Simulation summary

- Mg₂Rh₂B (space group Cmmm, orthorhombic): r²SCAN (remark: elastically unstable) density 6.18 g/cm³
- La₃As₂O₇Br (space group P4₂/mnm, tetragonal): r²SCAN density 5.25 g/cm³
- Ba₄CoTa₁₀O₃₀ (space group Imm2, orthorhombic): r2SCAN+U density 7.96 g/cm³
- MnCoZnGa (space group I4̄2m, tetragonal): r²SCAN density 8.05 g/cm³
- Ag3TeF7 (space group Cmc21): r²SCAN density 5.39 g/cm³
- TmPt₂Si₂ (space group I4/mmm, tetragonal): r²SCAN (remark: elastically unstable) density 12.2 g/cm³
- Zr₄Mn (space group I4/m, tetragonal): r²SCAN density 6.60 g/cm³
- Sr₂Zn₄SnSi₃ (space group P4̄m2, tetragonal): r²SCAN density 5.23 g/cm³
- TiNiPtGa (space group F4̄3m, cubic): r²SCAN density 11.1 g/cm³
- CrMnPtGa (space group F-43m): r²SCAN density 10.7 g/cm³
- Mg₂Pd₃Cu (space group P4/mmm, tetragonal): r²SCAN (remark: elastically unstable) density 8.10 g/cm³
- Ti₃Ni₂ (space group Pmmm, orthorhombic): r²SCAN density 6.15 g/cm³
- Ag₂CuMgF₆ (space group P2₁/c, monoclinic): r²SCAN density 5.72 g/cm³
- In₄Ga₄Sn (space group I4/mmm, tetragonal): r²SCAN density 6.92 g/cm³
- ZrAu₆Zn₅ (space group Cmmm, orthorhombic): r²SCAN density 13.4 g/cm³
- CaAu₂GeSe₂S₂ (space group C2, monoclinic): r2SCAN+rVV10 (remark: elastically unstable) density 6.17 g/cm³
- SrAg2GaS4 (space group I-42m): r²SCAN density 4.78 g/cm³
- YIrPtGe₂ (space group P4/nmm, tetragonal): r²SCAN (remark: elastically unstable) density 11.4 g/cm³
- Sr₂ZnSnO₅ (space group Cmc2₁, orthorhombic): r²SCAN density 5.91 g/cm³
- CsScCl₃ (space group P6₃/mmc, hexagonal): r2SCAN+rVV10 density 3.40 g/cm³
- SiO₂ (space group Pm3̄m, cubic): r²SCAN density 1.42 g/cm³; vs experimental value: SiO2 (phase not stated): density 2.65 g/cm³ (crystalline)
- Y₂CuAu₃ (space group P4mm, tetragonal): r²SCAN density 11.4 g/cm³
- Ti₄Ni₃Rh (space group R3̄m, rhombohedral): r²SCAN (remark: elastically unstable) density 7.11 g/cm³
- Cu₂P₃O₉ (space group Cmcm, orthorhombic): r²SCAN density 3.50 g/cm³
- SnGe₂Te₂Se (space group Cmc2₁, orthorhombic): r2SCAN+rVV10 (remark: elastically unstable) density 4.93 g/cm³
- CuPdPt₂O₆ (space group Cmmm, orthorhombic): r²SCAN (remark: elastically unstable) density 9.81 g/cm³
- LaYMo₂O₈ (space group I4̄, tetragonal): r2SCAN+U density 5.70 g/cm³
- Zr₂RhGa₂ (space group P4/mbm, tetragonal): r²SCAN density 8.01 g/cm³
- Sr2GaMoO6 (space group P21/c): r2SCAN+U density 5.99 g/cm³
- Cs₃GaS₃ (space group C2/m, monoclinic): r2SCAN+rVV10 density 3.92 g/cm³
- U3Co2Si7 (space group Cmmm): r²SCAN density 8.69 g/cm³
- FeNb₂Se₄ (space group C2/m, monoclinic): r²SCAN density 6.69 g/cm³